Simulation summary

HSE06 predicts that an O vacancy in amorphous InGaZnO4 of low density (4.75 g/cm³) (mean over 3 sites with 2 In + 1 Zn around the O site, Fermi level at the conduction band minimum, against ½O2) (remark: a learned potential made the glass; not checked against measurements) has a formation energy of the defect in the 0 charge state of 2.33 eV.